With DFT (r2SCAN), we obtain for the Si(110)–HfRu interface an interface energy of 0.82 J/m².

Calculations on NbC on ZnO(000-1) with r2SCAN with HSE06 band edges (remark: this method failed its lab check) yield an E_c − E_F at the interface of -0.41 eV and an E_F − E_v at the interface of 2.91 eV.